DFT results

* InGaZnO4 (space group P2/m), Sn on In's site next to a vacancy of In, with its cations ordered, in its lowest form at each charge: DD-r2SCAN (remark: not checked against measurements) (-/2-) double acceptor level above the valence band 1.91 eV, d(ET − EV)/dp, -1/-2 level -6 meV/GPa, pressure coefficient of EC − ε(-1/-2) 29 meV/GPa
* diamond-cubic germanium, substitutional Sn impurity neighboring H in an interstitial position, net spin 1 μB at charge 0 and 0 μB at charge -1: HISS (remark: one charge is never the lowest (negative U); this method missed its lab check) (0/-) acceptor level above the valence band 0.39 eV, (0/-) acceptor level below the conduction band 0.67 eV
* HfZrO4 (space group Pc), Al on Hf's site next to a vacancy of O, an ordered alloy, in its lowest form at each charge: DFT-HSE06 (remark: not checked against measurements) (0/-) acceptor level above the valence band 4.32 eV, d(ET − EV)/dp, 0/-1 level 7 meV/GPa, pressure coefficient of EC − ε(0/-1) 4 meV/GPa
* HfO2 (space group Pca21), Li on Hf's site: DFT-HSE06 (remark: the host's gap may be too narrow) (-/3-) transition level above the valence band 1.78 eV, (-/3-) transition level below the conduction band 4.30 eV
* substitutional Co on the Mo site in freestanding 2H-MoSe2 monolayer: DFT-HSE06 (remark: such values missed their lab check) (2+/+) double donor level above the valence band -0.51 eV, (2+/+) double donor level below the conduction band 2.48 eV, CTL (+2/+1) w.r.t. vacuum -6.23 eV, (+/0) donor level above the valence band 0.41 eV, (+/0) donor level below the conduction band 1.57 eV, CTL (+1/0) w.r.t. vacuum -5.32 eV
* 2H-tungsten diselenide (space group P6_3/mmc, #194), K-on-W substitution: G₀W₀@r2SCAN + r2SCAN+rVV10 relaxation energies (remark: not converged with the cell's size; a doubtful quasiparticle; not checked against measurements) (0/-) acceptor level above the valence band 0.53 eV
* LiNbO3-type lithium tantalate, As-on-Li substitution: G₀W₀@r2SCAN + r2SCAN relaxation energies (remark: the host's gap is unsure; not converged with the cell's size; not checked against measurements) (4+/2+) transition level above the valence band 3.09 eV
* hexagonal lanthanum oxide (space group P-3m1, #164), Cu-on-La substitution, in its lowest form at each charge: DFT-HSE06 (remark: not checked against measurements) (0/-) acceptor level above the valence band 1.52 eV, d(ET − EV)/dp, 0/-1 level 6 meV/GPa, pressure coefficient of EC − ε(0/-1) -1 meV/GPa
* Ru interstitial in amorphous SiBCN with an H content of 8%, mean over cells' lowest sites: r2SCAN+rVV10 on r2SCAN geometries (remark: not checked against measurements; the glass is a bond-switching model; the guest binds to a flaw of the glass in some cells) (0/-) acceptor level above the valence band 1.96 eV
* single Pd atom adsorbed on free-standing pentagonal PdS2 monolayer: DFT-HSE06 (remark: a charge is only barely stable; such values missed their lab check) (0/-) acceptor level above the valence band 2.17 eV, (0/-) acceptor level below the conduction band 0.02 eV, CTL (0/-1) w.r.t. vacuum -4.03 eV
* wurtzite aluminum nitride (space group P6_3mc, #186), Si-on-Al substitution neighboring a Si-on-Al substitution, in its lowest form at each charge: DFT-r2SCAN (remark: the pair may not be bound; not checked against measurements) (2+/0) transition level above the valence band 4.24 eV, d(ET − EV)/dp, +2/0 level 21 meV/GPa, pressure coefficient of EC − ε(+2/0) 21 meV/GPa
* ordered Ge0.25Si0.75 (space group P-4m2, #115), F-on-Ge substitution, an ordered alloy: G₀W₀@r2SCAN + r2SCAN relaxation energies (remark: not converged with the cell's size; not checked against measurements) (+/0) donor level above the valence band 0.39 eV
* N_O in amorphous In-Ga-Zn-O (In:Ga:Zn = 4:1:1), at an O site originally bonded to In at 2.05 Å, In at 2.18 Å, In at 2.26 Å, In at 2.46 Å: DFT-HSE06 (remark: a learned potential made the glass; not checked against measurements, and a related check on crystals missed; one site in one model) (+/-) transition level above the valence band 1.85 eV
* free-standing SnO monolayer with an H adatom: r2SCAN+rVV10 with spin–orbit coupling (remark: one charge is never the lowest in HSE06 (negative U); such values missed their lab check) (+/0) donor level above the valence band 1.90 eV, (+/0) donor level below the conduction band 1.50 eV, CTL (+1/0) w.r.t. vacuum -3.96 eV, (0/-) acceptor level above the valence band 1.63 eV, (0/-) acceptor level below the conduction band 1.78 eV, CTL (0/-1) w.r.t. vacuum -4.23 eV
* rock-salt magnesium oxide, B-on-Mg substitution neighboring an O-site vacancy, in its lowest form at each charge: DFT-HSE06 (remark: not checked against measurements) (3+/2+) triple donor level above the valence band 2.76 eV
* zinc-blende indium phosphide, In-site vacancy, net spin 2 μB at charge -1 and 1 μB at charge -2: HISS (remark: the same atoms are lower as another defect; the spin is unsure; this method missed its lab check) (-/2-) double acceptor level above the valence band 0.96 eV, (-/2-) double acceptor level below the conduction band 0.77 eV